DFT results

* ZrPtSe4 [No. 12], P replacing Se (P_Se) (next to 3 Pt), 1 in 24: r²SCAN+D3(BJ) lattice constant a 13.81 Å, lattice constant b 3.731 Å, lattice constant c 12.36 Å, mean distance from the doped site to its 3 nearest neighbours 2.395 Å, change in volume per atom -1.486 %
* HfVO4 [No. 47]: r2SCAN meta-GGA lattice constant a 3.115 Å, lattice constant b 6.554 Å, lattice constant c 6.620 Å, density 7.211 g/cm³, mean distance to the nearest neighbour 1.972 Å, shortest distance between two atoms 1.899 Å
* Cs2PdI2Cl4 [I4/mmm], Sr substituting for Cs, 1 in 8: r2SCAN meta-GGA lattice constant a 8.097 Å, lattice constant c 8.930 Å, mean distance from the doped site to its 18 nearest neighbours 3.848 Å, change in volume per atom -2.893 %
* Ba2LaRuO6 [R-3], Y substituting for Ba, 1 in 6: r2SCAN meta-GGA (remark: not the ground state) lattice constant a 6.056 Å, lattice constant c 14.52 Å, mean distance from the doped site to its 9 nearest neighbours 2.684 Å, change in volume per atom -1.994 %
* HfNb7Al2C6 [No. 156], Hg replacing Al (Hg_Al) (next to 6 Al and 6 Nb), 12.5% Hg: r2SCAN meta-GGA lattice constant a 3.155 Å, lattice constant c 24.50 Å, mean distance from the doped site to its 12 nearest neighbours 3.049 Å, change in volume per atom 0.468 %
* D019 YAl3 [P63/mmc], Ga substituting for Al, 1 in 18: r2SCAN meta-GGA lattice constant a 6.298 Å, lattice constant c 4.558 Å, mean distance from the doped site to its 12 nearest neighbours 3.014 Å, change in volume per atom -0.172 %
* Au2Sb [No. 194]: r2SCAN meta-GGA lattice constant a 4.133 Å, lattice constant c 8.868 Å, density 13.05 g/cm³, mean distance to the nearest neighbour 2.790 Å, shortest distance between two atoms 2.773 Å
* W2TiMoS8 [No. 25], O replacing S (O_S) (next to 2 Mo and 1 W), 1 in 32: r²SCAN+D3(BJ) lattice constant a 3.180 Å, lattice constant b 12.22 Å, lattice constant c 5.553 Å, mean distance from the doped site to its 3 nearest neighbours 2.068 Å, change in volume per atom -0.741 %
* MoVS2Se2 [No. 187], Al replacing Mo (Al_Mo), 1 in 4: rVV10 lattice constant a 3.314 Å, lattice constant c 12.49 Å, mean distance from the doped site to its 6 nearest neighbours 2.561 Å, change in volume per atom 1.326 %
* tetragonal Pb3O4: r2SCAN meta-GGA lattice constant a 8.905 Å, lattice constant c 6.628 Å; vs experimental value: a = 8.815, c = 6.565 Å (minium, 298 K, X-ray diffraction)
* Sc2ZrZn [P4/mmm]: r2SCAN meta-GGA lattice constant a 3.239 Å, lattice constant c 8.082 Å, density 4.828 g/cm³, mean distance to the nearest neighbour 2.981 Å, shortest distance between two atoms 2.903 Å
* CsYbCl3 [No. 166]: r2SCAN meta-GGA lattice constant a 7.652 Å, lattice constant c 9.362 Å
* CuSnF6 [No. 2]: HSE06 hybrid DFT lattice constant a 5.233 Å, lattice constant b 5.331 Å, lattice constant c 5.458 Å, density 4.310 g/cm³, mean distance to the nearest neighbour 1.941 Å, mean distance from Sn to its 6 nearest neighbours 1.977 Å
* RhMn3Te8 [No. 166]: r²SCAN+rVV10 lattice constant a 7.679 Å, lattice constant c 18.76 Å, density 6.700 g/cm³, mean distance to the nearest neighbour 2.672 Å, mean spacing of the layers 6.253 Å
* H2MnP2O7 [C2/c], Cr substituting for Mn, 1 in 4: r2SCAN meta-GGA lattice constant a 7.090 Å, lattice constant b 7.902 Å, lattice constant c 9.380 Å, mean distance from the doped site to its 6 nearest neighbours 2.195 Å, change in volume per atom 0.353 %
* TiIrPdCu [No. 216]: r2SCAN meta-GGA lattice constant a 6.067 Å, density 12.20 g/cm³, mean distance to the nearest neighbour 2.627 Å, shortest distance between two atoms 2.627 Å
* RuFeIr6 [No. 123]: DFT (PBEsol) lattice constant a 3.791 Å, lattice constant c 7.576 Å
* Ag3P11 [No. 8]: r2SCAN meta-GGA lattice constant a 13.04 Å, lattice constant b 7.591 Å, lattice constant c 6.634 Å
* K2TlSbCl6 [No. 146]: r2SCAN meta-GGA lattice constant a 7.729 Å, lattice constant c 19.52 Å
* NiHgF6 [R-3], Ir substituting for Ni, 1 in 4: r2SCAN meta-GGA lattice constant a 5.033 Å, lattice constant c 14.24 Å, mean distance from the doped site to its 6 nearest neighbours 1.929 Å, change in volume per atom 3.848 %
* FeCo3Pd2 [No. 164]: DFT (PBEsol) lattice constant a 2.611 Å, lattice constant c 12.38 Å, density 10.12 g/cm³, mean distance to the nearest neighbour 2.518 Å, shortest distance between two atoms 2.431 Å
* InGaAsSb [No. 99], Ge replacing As (Ge_As), 1 in 8: r2SCAN meta-GGA lattice constant a 3.850 Å, lattice constant c 7.022 Å, mean distance from the doped site to its 5 nearest neighbours 2.705 Å, change in volume per atom -0.092 %
* Ag3BrI2 [No. 44]: r2SCAN meta-GGA lattice constant a 4.596 Å, lattice constant b 13.77 Å, lattice constant c 6.406 Å, density 5.386 g/cm³, mean distance to the nearest neighbour 2.764 Å, shortest distance between two atoms 2.730 Å
* CdAlSbTe [No. 160]: r2SCAN meta-GGA lattice constant a 4.462 Å, lattice constant c 22.26 Å